Simulation summary

Task: estimate the r²SCAN+rVV10 result for the reaction B-N + HCl → B-Cl + H-N of one molecule with one B-N bond in sp²-hybridized amorphous BN (product of attack at the B of one BN3 unit, on a typical 1.47 Å bond whose leaving N was shared by 3 B at 110° and 122° to it) (remark: the glass is a bond-switching model; the molecule splits at another bond first).
Answer: interatomic distance from the attacked B center to the leaving-group N 2.89 Å, distance between the attacked B and the Cl of the molecule 1.77 Å, Cl(molecule)–H(transferred) distance 4.17 Å and distance between the leaving N and the transferred H 1.01 Å